RPBE//rev-vdW-DF2 gives Mo(s) formation from Mo(CH2CHCHCH2)3(g) and 12 H2O2(g) with 12 CO2(g) and 21 H2(g) as by-products (remark: this method missed its lab check, putting depositions too far uphill) an electronic reaction energy of -33.56 eV, a reaction free energy with each gas at 1 bar (200 °C) of -48.80 eV, a reaction free energy with each gas at 1 bar (300 °C) of -51.16 eV and a reaction free energy with each gas at 1 bar (400 °C) of -53.55 eV.
rev-vdW-DF2 predicts that the reaction Ru(C2H5)Cp(CO)2(g) + 2/5 chd(g) → Ru(s) + 14/15 C6H6(g) + 19/10 C2H4(g) + 2 CO(g) (chd: 1,3-cyclohexadiene) (remark: this method missed its lab check, putting depositions too far uphill) has an electronic reaction energy of 2.10 eV, a reaction free energy with each gas at 1 bar (200 °C) of -0.55 eV, a reaction free energy with each gas at 1 bar (300 °C) of -1.05 eV and a reaction free energy with each gas at 1 bar (400 °C) of -1.55 eV.